| Crystal | Symmetry | Functional | Result |
|---|---|---|---|
| VPtAl2 | P4/mmm | vdW-DF2 | D(E) averaged from about 0.2 eV below to about 0.2 eV above E$_F$ 0.708 states/eV per atom; ⟨v$_F$⟩ 3.205 10⁵ m/s; isotropically averaged Drude plasma energy 4.018 eV; in-plane Drude plasma frequency 4.201 eV; c-axis Drude plasma frequency 3.624 eV; directionally averaged resistivity–mean free path product 12.14 10⁻¹⁶ Ω m² |
| beta1-Cu$_3$Al | - | PBEsol+D3(BJ) | D(E) averaged from about 0.2 eV below to about 0.2 eV above E$_F$ 0.258 states/eV per atom; ⟨v$_F$⟩ 11.94 10⁵ m/s |
| Hf$_3$MoRu$_2$ | P4/mmm | r2SCAN meta-GGA | D(E) averaged from about 0.2 eV below to about 0.2 eV above E$_F$ 0.637 states/eV per atom |
| D022 TaNi3 | I4/mmm | LAK | D(E) averaged from about 0.2 eV below to about 0.2 eV above E$_F$ 0.388 states/eV per atom; ⟨v$_F$⟩ 4.317 10⁵ m/s |